When Cs$_3$Cu$_2$Cl$_7$ [No. 68] is calculated with r²SCAN+rVV10 shifted to the HSE06 gap, the calculated offset of the absorption onset above the band gap is 0.05 eV, the direct-transition absorption onset at α = 10 × 10⁴ cm⁻¹ is 2.85 eV, the direct optical absorption coefficient α at λ = 589 nm is 0.00 per μm and the maximum theoretical PV efficiency for a 0.5-micrometer-thick absorber (direct absorption only) is 9.7 %.
We ran r²SCAN+U shifted to the HSE06 gap on Bi$_6$Zn$_3$Fe$_4$O$_{24}$ [No. 2] and found that its calculated offset of the absorption onset above the band gap is 0.29 eV, its direct-transition absorption onset at α = 10 × 10⁴ cm⁻¹ is 2.09 eV, its direct optical absorption coefficient α at λ = 589 nm is 10 per μm and its maximum theoretical PV efficiency for a 0.5-micrometer-thick absorber (direct absorption only) is 23.5 %.
When chalcostibite copper antimony disulfide is calculated with r²SCAN+rVV10 shifted to the HSE06 gap, the calculated offset of the absorption onset above the band gap is 0.11 eV, the direct-transition absorption onset at α = 10 × 10⁴ cm⁻¹ is 2.38 eV, the direct optical absorption coefficient α at λ = 589 nm is 7.4 per μm and the maximum theoretical PV efficiency for a 0.5-micrometer-thick absorber (direct absorption only) is 26.4 %.
When Sr$_4$As$_3$ [No. 55] is calculated with r²SCAN+rVV10 shifted to the HSE06 gap, the calculated offset of the absorption onset above the band gap is 0.71 eV, the direct-transition absorption onset at α = 10 × 10⁴ cm⁻¹ is 2.51 eV, the direct optical absorption coefficient α at λ = 589 nm is 1.7 per μm and the maximum theoretical PV efficiency for a 0.5-micrometer-thick absorber (direct absorption only) is 17.6 %.
When Na$_2$WF$_7$ [No. 15] is calculated with r²SCAN+U shifted to the HSE06 gap, the calculated offset of the absorption onset above the band gap is 0.68 eV, the direct-transition absorption onset at α = 10 × 10⁴ cm⁻¹ is 5.86 eV, the direct optical absorption coefficient α at λ = 589 nm is 0.64 per μm and the maximum theoretical PV efficiency for a 0.5-micrometer-thick absorber (direct absorption only) is 2.1 %.
When Sr$_4$Ti$_3$IrO$_{12}$ [No. 83] is calculated with r²SCAN shifted to the HSE06 gap, the calculated offset of the absorption onset above the band gap is 0.57 eV, the direct-transition absorption onset at α = 10 × 10⁴ cm⁻¹ is 2.16 eV, the direct optical absorption coefficient α at λ = 589 nm is 0.13 per μm and the maximum theoretical PV efficiency for a 0.5-micrometer-thick absorber (direct absorption only) is 13.7 %.
We ran r²SCAN shifted to the HSE06 gap on AgOsCl6 [P42/m] and found that its calculated offset of the absorption onset above the band gap is 0.07 eV, its direct-transition absorption onset at α = 10 × 10⁴ cm⁻¹ is 1.89 eV, its direct optical absorption coefficient α at λ = 589 nm is 20 per μm and its maximum theoretical PV efficiency for a 0.5-micrometer-thick absorber (direct absorption only) is 27.2 %.
When C$_{34}$H$_{28}$N$_4$ [No. 12] is calculated with r²SCAN+rVV10 shifted to the HSE06 gap, the calculated offset of the absorption onset above the band gap is 0.04 eV, the direct-transition absorption onset at α = 10 × 10⁴ cm⁻¹ is 3.36 eV, the direct optical absorption coefficient α at λ = 589 nm is 0.00 per μm and the maximum theoretical PV efficiency for a 0.5-micrometer-thick absorber (direct absorption only) is 5.1 %.
When K$_3$Re$_2$OBr$_{10}$ [No. 97] is calculated with r²SCAN+rVV10 shifted to the HSE06 gap, the calculated offset of the absorption onset above the band gap is 0.06 eV, the direct-transition absorption onset at α = 10 × 10⁴ cm⁻¹ is 1.32 eV and the maximum theoretical PV efficiency for a 0.5-micrometer-thick absorber (direct absorption only) is 19.5 %.
When Cd$_4$BeSe$_5$ [No. 82] is calculated with r²SCAN+rVV10 shifted to the HSE06 gap, the calculated offset of the absorption onset above the band gap is 0.03 eV, the direct-transition absorption onset at α = 10 × 10⁴ cm⁻¹ is 3.22 eV, the direct optical absorption coefficient α at λ = 589 nm is 2.5 per μm and the maximum theoretical PV efficiency for a 0.5-micrometer-thick absorber (direct absorption only) is 22.1 %.
When RbLiU$_2$Se$_5$ [No. 140] is calculated with r²SCAN+rVV10 shifted to the HSE06 gap, the calculated offset of the absorption onset above the band gap is 0.07 eV, the direct-transition absorption onset at α = 10 × 10⁴ cm⁻¹ is 1.43 eV, the direct optical absorption coefficient α at λ = 589 nm is 16 per μm and the maximum theoretical PV efficiency for a 0.5-micrometer-thick absorber (direct absorption only) is 30.1 %.
We ran r²SCAN+U shifted to the HSE06 gap on Cr$_2$ReO$_6$ [No. 136] and found that its calculated offset of the absorption onset above the band gap is 0.49 eV, its direct-transition absorption onset at α = 10 × 10⁴ cm⁻¹ is 2.02 eV, its direct optical absorption coefficient α at λ = 589 nm is 9.2 per μm and its maximum theoretical PV efficiency for a 0.5-micrometer-thick absorber (direct absorption only) is 17.7 %.
We ran r²SCAN shifted to the HSE06 gap on Na$_2$CuAlP$_2$ [No. 72] and found that its calculated offset of the absorption onset above the band gap is 0.53 eV, its direct-transition absorption onset at α = 10 × 10⁴ cm⁻¹ is 2.92 eV, its direct optical absorption coefficient α at λ = 589 nm is 0.00 per μm and its maximum theoretical PV efficiency for a 0.5-micrometer-thick absorber (direct absorption only) is 12.5 %.
We ran r²SCAN shifted to the HSE06 gap on silver fluoride [No. 193] and found that its calculated offset of the absorption onset above the band gap is 0.43 eV, its direct-transition absorption onset at α = 10 × 10⁴ cm⁻¹ is 2.49 eV, its direct optical absorption coefficient α at λ = 589 nm is 1.0 per μm and its maximum theoretical PV efficiency for a 0.5-micrometer-thick absorber (direct absorption only) is 15.0 %.
When C34H20F4O2 [P-1] is calculated with r²SCAN+rVV10 shifted to the HSE06 gap, the calculated offset of the absorption onset above the band gap is 0.01 eV, the direct-transition absorption onset at α = 10 × 10⁴ cm⁻¹ is 1.59 eV and the maximum theoretical PV efficiency for a 0.5-micrometer-thick absorber (direct absorption only) is 29.0 %.
When magnesium indium telluride [No. 166] is calculated with r²SCAN+rVV10 shifted to the HSE06 gap, the calculated offset of the absorption onset above the band gap is 0.60 eV, the direct-transition absorption onset at α = 10 × 10⁴ cm⁻¹ is 2.66 eV, the direct optical absorption coefficient α at λ = 589 nm is 5.5 per μm and the maximum theoretical PV efficiency for a 0.5-micrometer-thick absorber (direct absorption only) is 20.6 %.